r²SCAN+SOC run on VNi2Zn (space group P4/mmm), Al substituting for Zn, 1 in 8 finished: ΔE_sub = -0.7 eV
PBEsol run on TaPd (space group P4/nmm), vanadium atom occupying a tantalum lattice site, 1/16 substitution finished: ΔE_sub = 0.5 eV
PET-OMAD-S (machine-learned potential) run on Ta₃Al₂C (space group P4₁32), Si_{Al}, 1/8 substitution finished: ΔE_sub = 0.0 eV
BEEF-vdW run on Fe₃Si (space group Fm3̄m), Ta_{Fe} (next to 4 Fe and 4 Si), 1/24 substitution (remark: doubtful: it includes the strain energy of another functional's geometry) finished: ΔE_sub = 0.9 eV
r²SCAN run on Cu2ZnSiSe3Te (space group Cm), Hg substituting for Cu, 1 in 8 (remark: doubtful) finished: ΔE_sub = 1.4 eV
PET-OMat-S (machine-learned potential) run on rock-salt TaC, Cr_{Ta}, 1/16 substitution finished: ΔE_sub = 1.8 eV
optB88-vdW run on HfZr2MoN4 (space group P3m1), C substituting for N (next to 3 Hf and 3 Mo), 1 in 16 (remark: doubtful: it includes the strain energy of another functional's geometry) finished: ΔE_sub = 0.9 eV
PBEsol run on U₃Fe₂PtGa₃ (space group P3), Cu_{Fe} (next to 6 Ga and 3 U), 1/6 substitution (remark: doubtful) finished: ΔE_sub = 0.4 eV
r²SCAN run on Ba₃UAgS₆ (space group R3̄c), Ta_{U}, 1/4 substitution finished: ΔE_sub = 2.1 eV
PBEsol run on Hf₂Ni₁₂Si₇ (space group P3̄), Ge_{Si} (6-fold site), 1/14 substitution finished: ΔE_sub = 0.4 eV
LDA run on In₅AsSb₄ (space group I4̄), Sn_{Sb}, 1/12 substitution (remark: doubtful: it includes the strain energy of another functional's geometry) finished: ΔE_sub = 0.6 eV
PET-MAD-S 1.6 (machine-learned potential) run on GeSi₇ (space group C2/m), Sb_{Ge}, 1/6 substitution finished: ΔE_sub = 0.9 eV